Calculated properties

When the third TS of HF2⁻-induced Si–N bond scission in aqueous SiF3-NHSiH3 (a molecular model of silicon nitride) (3 further explicit waters, etchant at 1 mol/L, associative path; at this point: Si-O forms) is calculated with ωB97M-V/SMD//B3LYP-D4, the Si(central)–N(leaving) Wiberg index is 0.50, the charge of the central Si in Knizia's intrinsic atomic orbital scheme is 2.04 e, the IAO partial charge of the leaving nitrogen atom is -0.98 e and the Si-O WBO (bond being formed) is 0.04.
We ran r2SCAN+rVV10 on Sc-doped monoclinic HfO2 (P21/c) with 6.25% of cation sites doped, charge-compensating O vacancies on 1.56% of O sites and uncompensated O vacancies on a further 1.56% (cell and ions relaxed to zero stress, single Hf30Sc2O62 SQS cell) and found that its lattice angle β is 99.2 deg and its average volume per cation is 34.18 Å^3.
We ran LAK + Landauer transport on the twin boundary in TaN (WC-type, twin plane (11-26)) (remark: the same calculation in r2SCAN missed its lab check on pure metals' clean boundaries; sensitive to the cell, as the crystal has few channels) and found that its resistance-area product is 294 fΩ m², its average probability of electron reflection is 85.0 % and its Landauer G/A is 0.002891 ×10¹⁵ S/m².
We ran RPBE ΔSCF on r2SCAN+rVV10 geometries on a Cl atom (in AlCl; bonded to Al) of reacted AlCl3 (split into AlCl (on Mo) and 2 × Cl (on Mo)) on bare Mo(110) (coverage 0.89 per nm²) (remark: its lab check passed, but had no case like this; other products may be lower; a charge-transfer final state, so the main line may lie higher) and found that its Cl 2p3/2 core-level binding energy relative to EF (calibrated against one experimental peak) is 198.75 eV.
When the gas-phase dissociative ionization e⁻ + V(NH2)4 → V(NH2)3 + NH2⁺ + 2 e⁻ is calculated with PBE0-D3(BJ)//ωB97X-D3(BJ) (remark: not checked against measurements), the minimum energy thermochemically required for the reaction at 0 K is 14.29 eV.
We ran ωB97M-V//ωB97X-D3(BJ) on the gas-phase electron-impact dissociative ionization Ca(O2CH) + e⁻ → Ca⁺ + O2CH + 2e⁻ (remark: not checked against measurements) and found that its minimum energy thermochemically required for the reaction at 0 K is 10.75 eV.
When interstitial O in amorphous In-Ga-Zn oxide (In:Ga:Zn = 1:3:2) (at a site where it rests at charge 0 as a peroxide ion, with O bonded to Ga at 1.87 Å, Zn at 2.07 Å, and O bonded to In at 2.19 Å, In at 2.25 Å) is calculated with DD-PBE0 (remark: a learned potential made the glass; not checked against measurements, and a related check on crystals missed; one site in one model), the Ec − ε(0/-2) is 1.72 eV and the ε(0/-2) − Ev is 2.18 eV.
When the reaction [CH3O3S]* + Hf(NMe2)4 → NMe2* + [CH3O3S]Hf(NMe2)3 (Hf(NMe2)4 = tetrakis(dimethylamido)hafnium) at a full inhibitor layer of methanesulfonic acid (bound by MeSO3H + NH2* → CH3SO3* + NH3; 3.4 per nm²) on amorphous Si3N4 with 4.3 NH2 and 4.3 NH per nm² (1.16 nm² cell, gas at 10 Pa) is calculated with transition-state theory on rev-vdW-DF2//r2SCAN+rVV10 (remark: not checked against measurements; a higher saddle may lie on the way; an unconfirmed saddle; its edge-sharing tetrahedra may be unusually reactive; one patch of a glass that a learned potential made; the slab has a lower form; with estimated vibrations), the log10(net TOF / s⁻¹) at 150 °C, without competing reactions is -43.1, the log10(net TOF / s⁻¹) at 250 °C, without competing reactions is -36.1 and the log10(net TOF / s⁻¹) at 350 °C, without competing reactions is -31.4.
We ran LDA on r2SCAN+rVV10 geometries on Al in place of Hf paired with a vacancy of O at the 180° domain wall on (100) in polar orthorhombic (Pca21) HfO2 (with the tetragonal pattern reversed and the polar layers in register, charge +1, defect at (0, 0, 0) and (-0.25, -0.25, 0.25) of the non-polar parent's cell, 3-fold O site, one defect per 51 Å² of wall, wall moving with oxygen crossing the cation plane) (remark: not checked against measurements; the wall slides freely from some places; a well on the path isn't counted; uncorrected for its images' field, which can attract the wall) and found that its largest overall uphill energy for the domain wall to get past the defect, easier of the two directions is 0.978 eV and its ΔE_barrier for the DW to pass the defect, overall, harder direction is 1.079 eV.
We ran r²SCAN on a silicon dangling bond backed by two Si and one Ge near the interface of SiO2 on Si0.5Ge0.5(001) biaxially strained to Si (0.8 Å into the Si0.5Ge0.5 from interface 2, total charge 0, reaction: Si• + H2 → Si-H + H) (remark: one path at one site in one model; the released atom ends up bonded, not free; the same calculation in HSE06 missed its lab check) and found that its activation barrier in the forward direction is 1.04 eV.
We ran ωB97M-V/SMD//B3LYP-D4 with 12 explicit outer waters and a learned potential's vibrations on the aqueous conversion of [Ga(C2H5O7P2)(OH)(H2O)2]⁻ (trigonal bipyramidal, singlet, ligand bound by 2 phosphoryl O, protonated at alcohol O and phosphoryl O) to [Ga(C2H6O7P2)(OH)2(H2O)]⁻ (trigonal bipyramidal, singlet, ligand bound by 2 phosphoryl O, protonated at alcohol O and phosphoryl O ×2) (balanced by liquid water; ligand, in any protonation state: 1-hydroxyethane-1,1-diphosphonate) (remark: not checked against measurements; unsure by about 10 kJ/mol) and found that its standard Gibbs energy difference (products − reactants) at 25 °C is 3.0 kJ/mol.
When the reaction (O)2AlEt* + H2O → (O)2Al(OH)* + C2H6 (co-reactant's ligand exchange; following O-H* + AlEt3 → O-AlEt2* + C2H6 and then O-H* + O-AlEt2* → (O)2AlEt* + C2H6; the grafted Al is bonded to one Al, two O and one OH of the surface) on hydroxylated α-Al2O3(0001) surface (15.3 bridging OH nm⁻²) (1.37 nm² simulation cell) is calculated with r2SCAN+rVV10, the bond distance of the new Al-O bond in the product state is 1.70 Å and the bond distance of the new H-O bond in the product state is 0.97 Å.
We ran r²SCAN on an Os_Ga center in monoclinic GaInO4Zn (#10) (ordered cations, spin moment of 1 μB in the +2 charge state and 0 μB in the +1 charge state) (remark: the spin is unsure; such energies were too low in their lab check) and found that its vertical defect-to-conduction-band transition energy, initial charge +1 is 1.35 eV and its vertical luminescence energy for valence-band hole capture, initial defect charge +1 is 0.44 eV.
We ran r²SCAN on cubic CZr(111) surface (#225) (16.3 Å slab, with a stepped cut in a cell of 6.66 × 6.66 Å at 60°, for the Zr atom 1.35 Å below the outermost atom) (remark: may depend on the slab's thickness; r2SCAN probably overstates the clean faces' magnetism) and found that its Bader charge is 1.64 e, its shortest zirconium-carbon distance is 2.188 Å and its magnetic moment on the atom is 0.08 μB.
We ran r²SCAN on an O atom (neighbours Ga at 1.89 Å (which has 4 O), Zn at 1.90 Å (3 O), Ga at 1.93 Å (4 O); 2.42 Å from the defect) at an O vacancy (charge +1; the missing O was bonded to 1 In, 2 Ga and 1 Zn; nearest metals Ga at 1.8 Å, Ga at 1.9 Å, In at 2.2 Å, Zn at 2.2 Å and In at 3.7 Å) in non-crystalline In–Ga–Zn oxide with [In]:[Ga]:[Zn] = 2:1:1 (remark: a learned potential made the glass; this form is never the stable one in HSE06) and found that its s-orbital spin population in the atom's PAW sphere is 0.006 electrons and its p-electron spin moment of the atom within its PAW sphere is 0.041 electrons.
When an In atom (with a share of the trapped electrons; neighbours O at 2.14, 2.17, 2.20 and 2.32 Å; nearest metal In at 3.04 Å; 5.16 Å from the defect) at interstitial H (charge -1; as a hydroxyl; nearest metals In at 2.4 Å, Ga at 2.5 Å, In at 2.5 Å, In at 2.7 Å and Ga at 3.0 Å) in amorphous oxide of In and Ga in the atomic ratio 1:1 is calculated with HSE06 on r2SCAN geometries (remark: such values missed their lab check, which had only other elements; a learned potential made the glass; metals trap two of the electrons, and in HSE06 such forms are almost never as stable as charge +1; includes a lasting rearrangement of the glass), the ¹¹⁵In quadrupolar coupling constant C_Q is 355 MHz and the η (EFG) is 0.19.
We ran scalar-relativistic r2SCAN on a single gas-phase pair of neutral Ni and Ge atoms (state: lowest found, ratio: interaction energy / unscreened nuclear repulsion energy) (remark: not checked against measurements) and found that its screening function φ(0.6 Å) is 0.0359, its screening function φ(0.7 Å) is 0.0245, its screening function φ(0.8 Å) is 0.0166, its screening function φ(0.9 Å) is 0.0112, its screening function φ(1 Å) is 0.00735 and its screening function φ(1.1 Å) is 0.00480.
When the gas-phase dissociative electron attachment e⁻ + PtMe3(OH) → PtMe2(OH)⁻ + CH3 is calculated with CCSD(T)//ωB97X-D3(BJ) (remark: not checked against measurements), the minimum energy thermochemically required for the reaction at 0 K is -0.20 eV.
We ran r2SCAN+rVV10 on a surface Ti atom (bonded to 8 Si, and to Cl of the adsorbate; 0.1 Å above the adsorbate-free surface's top heavy atom; one of 2 alike) beside intact adsorbed TaCl5 on bare C54-TiSi2(001) (coverage 0.64 per nm²) (remark: the thin slab distorts; the surface is metastable, as it has a lower form; at best metastable, as a reacted form is lower) and found that its length of the shortest titanium–silicon bond is 2.60 Å, its distance from Ti to its farthest bonded Si neighbor is 2.85 Å and its Ti–Cl bond length to the adsorbate is 2.65 Å.
We ran ωB97M-V//ωB97X-D3(BJ) on gaseous TeBr(NH2) (name: amidobromotellurium) and found that its cation relaxation energy (E_relaxed − E_neutral geometry) is -0.21 eV and its ΔE for anion relaxation from the neutral equilibrium structure is -1.21 eV.
When TaC(001)/m-HfO2(001)/TaC(001) stack with an interstitial H (7.5×10¹³ defects/cm² in monoclinic HfO2, 9.1 Å from the electrode's outermost atomic layer at interface 1) is calculated with LAK (remark: one site in one model; only one void was searched; not checked against measurements), the formation energy at the metal gate Fermi level, chemical potential from H2 molecules is 0.60 eV.
We ran HSE on polar o-Hf0.5Zr0.5O2 with 12.5% of the cations replaced by Te (cell and ions relaxed to zero stress, single Hf14Zr14Te4O64 SQS cell, single-domain state, 1 along the long axis, 3 along P measured from the fluorite phase) (remark: not checked against measurements) and found that its piezoelectric coefficient e31 is -1.41 C m⁻², its piezoelectric coefficient e32 is -0.87 C m⁻², its piezoelectric coefficient e15 is -0.54 C m⁻² and its piezoelectric coefficient e24 is 0.63 C m⁻².
We ran LAK on r2SCAN geometries on an In atom (neighbours O at 2.08, 2.13, 2.13, 2.17, 2.34 and 2.50 Å; nearest metal Ga at 2.88 Å; 5.6 Å from the defect) at an O vacancy (charge +1; the missing O was bonded to 1 In, 1 Ga and 1 Zn; nearest metals In at 2.1 Å, Zn at 2.2 Å, Ga at 2.5 Å, Zn at 3.4 Å and Zn at 3.5 Å) in amorphous In-Ga-Zn oxide (In:Ga:Zn = 2:1:2) (remark: not checked against measurements; a learned potential made the glass; it may ionize in a larger cell; the isotropic part lacks core polarization; this form is never the stable one in HSE06) and found that its A_iso(¹¹⁵In) is 88.0 MHz, its principal ¹¹⁵In hyperfine coupling constant of least magnitude is 86.0 MHz, its principal ¹¹⁵In hyperfine coupling constant of intermediate magnitude is 86.0 MHz and its strongest principal hyperfine coupling to the indium-115 nucleus is 93.0 MHz.
We ran transition-state theory on r2SCAN+rVV10 on the reaction O-H* + Hf(NMe2)4 → O-Hf(NMe2)3* + HNMe2 (Hf(NMe2)4 = tetrakis(dimethylamido)hafnium) at a full inhibitor layer of ethanol (bound by EtOH + OH* → C2H5O* + H2O; 4.1 per nm²), less one molecule per cell, on OH-terminated amorphous TiO2 (4.1 OH nm⁻²) (10 Pa gas pressure, 1.46 nm² cell) (remark: not checked against measurements; one patch of a glass that a learned potential made; with estimated vibrations) and found that its log10(net TOF / s⁻¹) at 150 °C, without competing reactions is -1.7, its log10(net TOF / s⁻¹) at 250 °C, without competing reactions is -1.3 and its log10(net TOF / s⁻¹) at 350 °C, without competing reactions is -2.0.
We ran HSE on Ru substitutional at the S site of freestanding single-layer 2H-WS2 and found that its q at EF = E_VBM + Eg/2 is 0.00 e, its q_max (stable charge states) is 1 e and its minimum stable defect charge q_min is -1 e.
When randomly placed Zr vacancies in ZrSi2 (Cmcm) (5.9 per 100 lattice sites, or 18% of the Zr sites, atoms at rest, averaged over directions) is calculated with PBEsol + Kubo-Greenwood (remark: not checked against measurements), the residual electrical resistivity is 146 μΩ-cm and the ratio of residual resistivity ρ0 to defect content is 25 μΩ cm per % of sites.
We ran scalar-relativistic CCSD(T) on a single gas-phase pair of neutral Mg and W atoms (lowest electronic state found, relative to the separated-atom limit) (remark: not checked against measurements) and found that its interaction energy at a separation of 0.6 Å is 699.6 eV, its interaction energy at a separation of 0.7 Å is 406.5 eV and its interaction energy at a separation of 0.8 Å is 253.2 eV.
When the reaction MoCl5* + Si* → MoCl4* + SiCl* on Si-terminated tetragonal MoSi2(112) is calculated with RPBE//rev-vdW-DF2 (remark: the surface itself rearranges; a lower path, on which other bonds change too, may exist; further bonds break past the saddle), the activation energy relative to the separately adsorbed reactants is 0.73 eV.
When a Li_i center in cubic C (#227) is calculated with HSE (remark: the carriers may be the host's own; a lower state may be missing; this method missed its lab check on levels), the zero-phonon line energy E_ZPL for capture of a hole by the defect with charge 0 is 4.74 eV, the relaxation energy E_rel (hole capture, initial charge 0) is 1.40 eV, the average phonon energy ⟨ħω⟩ for hole trapping at a defect of charge 0 is 79 meV, the Huang–Rhys factor (lower bound) for hole capture in the 0 charge state is 17.7, the classical nonradiative hole-trapping barrier (defect charge 0 before capture) is 1.98 eV and the luminescence band maximum for radiative capture of a hole by the defect with charge 0 is 3.33 eV.
When the gas-phase reaction Hdmap → CH3N(CH3)CH2CHCH2 + H2O (Hdmap: 1-dimethylamino-2-propanol) is calculated with r2SCAN+rVV10//PBE0-D3(BJ) (remark: not checked against measurements), the ΔH_rxn at 298 K is 76.5 kJ/mol.
When a single gas-phase pair of neutral N and Tl atoms (lowest electronic state found, relative to the separated-atom limit) is calculated with scalar-relativistic r2SCAN (remark: not checked against measurements; lacks spin-orbit coupling, which matters here), the interaction energy at a separation of 0.8 Å is 172.1 eV, the interaction energy at a separation of 0.9 Å is 105.0 eV, the interaction energy at a separation of 1 Å is 64.64 eV, the interaction energy at a separation of 1.1 Å is 39.60 eV, the interaction energy at a separation of 1.2 Å is 23.86 eV and the interaction energy at a separation of 1.3 Å is 13.99 eV.
When the I–vacancy complex in cubic Rh (#225) (I coordinated by 12 Rh, vacancy formation energy included, I from HI releasing H2) is calculated with r2SCAN+rVV10 on rescaled r2SCAN geometries (remark: not checked against measurements), the solution energy without ZPE correction is 2.32 eV and the E_sol incl. r2SCAN ZPE is 2.33 eV.